Calculations on vacancy-mediated Sn diffusion on the Ca sublattice in CaF$_{2}$ (Fm-3m, No. 225) (path: the lowest for long-range travel, charge 0) with r2SCAN (remark: a rival form or path lies close; not checked against measurements) yield a migration energy E$_{m}$ at ΔV/V$_{0}$ = -1.5% (hydrostatic) of 2.065 eV, a migration energy E$_{m}$ at ΔV/V$_{0}$ = +1.5% (hydrostatic) of 1.790 eV, a migration energy at -2% biaxial strain in the (001) plane for the most favorable orientation of 1.988 eV, a migration energy at +2% biaxial strain in the (001) plane for the most favorable orientation of 1.591 eV, a minimum hopping barrier among orientations at ε = -1% under uniaxial stress σ ∥ [110] of 1.861 eV and a minimum hopping barrier among orientations at ε = +1% under uniaxial stress σ ∥ [110] of 1.846 eV.